Computed values

At the r2SCAN level, SrP (P-62m) shows a G of 29 GPa and a Young's modulus of 73 GPa.

At the r2SCAN level, orthorhombic Hf$_{3}$SiC (Cmcm) shows a G of 107 GPa and a Young's modulus of 265 GPa.

According to r2SCAN, TbPdAl (P-62m) has a G of 35 GPa and a Young's modulus of 95 GPa.

According to r2SCAN+U, LiTiO(PO4) (Pnma) has a G of 66 GPa and a Young's modulus of 166 GPa.

According to r2SCAN+rVV10, rhombohedral Sn$_{3}$Bi$_{2}$Te$_{6}$ (R$\bar{3}$m) has a G of 23 GPa and a Young's modulus of 58 GPa.

According to r2SCAN, monoclinic Bi$_{3}$Pt$_{2}$Sb (P2$_{1}$) has a G of 40 GPa and a Young's modulus of 107 GPa.

According to r2SCAN+U, orthorhombic VHgLiO$_{4}$ (Cmcm) has a G of 22 GPa and a Young's modulus of 59 GPa.

At the r2SCAN level, monoclinic SnZrTe$_{4}$ (P2/m) shows a G of 9 GPa and a Young's modulus of 22 GPa.

At the r2SCAN+rVV10 level, Y2TeS2 (Immm) shows a G of 25 GPa and a Young's modulus of 65 GPa.

At the r2SCAN level, monoclinic GaAgLi$_{3}$ (P2$_{1}$/m) shows a G of 24 GPa and a Young's modulus of 59 GPa.

According to r2SCAN+rVV10, MnP-type ZrTe (Pnma) has a G of 51 GPa and a Young's modulus of 130 GPa.

At the LDA level, tetragonal Ga$_{3}$SrGe (I4mm) shows a G of 25 GPa and a Young's modulus of 65 GPa.

According to PBEsol, cubic Os$_{7}$Sc$_{4}$Ge$_{6}$ (Im$\bar{3}$m) has a G of 92 GPa and a Young's modulus of 240 GPa.

At the r2SCAN level, trigonal Zn$_{2}$MgN$_{2}$ (P$\bar{3}$m1) shows a G of 66 GPa and a Young's modulus of 172 GPa.

Experiment gives MgTi2O5 (Cmcm) a Young's modulus of 250 GPa (298 K). According to r2SCAN, karrooite (MgTi2O5) (Cmcm) has a G of 79 GPa and a Young's modulus of 207 GPa.

At the r2SCAN level, orthorhombic CaSr$_{2}$O$_{3}$ (Fddd) shows a G of 65 GPa and a Young's modulus of 159 GPa.

At the r2SCAN level, Nd4Mg3Co2 (P2/m) shows a G of 19 GPa and a Young's modulus of 50 GPa.

According to r2SCAN+rVV10, Na2Pb3S4 (C2/m) has a G of 15 GPa and a Young's modulus of 37 GPa.

According to r2SCAN, tetragonal Ga$_{4}$Cu$_{9}$Ca (I4/mcm) has a G of 26 GPa and a Young's modulus of 73 GPa.

At the r2SCAN level, tetragonal Cu$_{4}$Nb$_{5}$Si$_{4}$ (I4/m) shows a G of 108 GPa and a Young's modulus of 274 GPa.

At the r2SCAN level, monoclinic AuLaO$_{3}$ (P2$_{1}$/c) shows a G of 40 GPa and a Young's modulus of 106 GPa.

At the r2SCAN level, Y2In (P63/mmc) shows a G of 30 GPa and a Young's modulus of 76 GPa.

At the r2SCAN level, cubic IrSi (P2$_{1}$3) shows a G of 95 GPa and a Young's modulus of 255 GPa.

At the r2SCAN level, tetragonal LaCa$_{4}$Te$_{5}$ (I4/m) shows a G of 26 GPa and a Young's modulus of 66 GPa.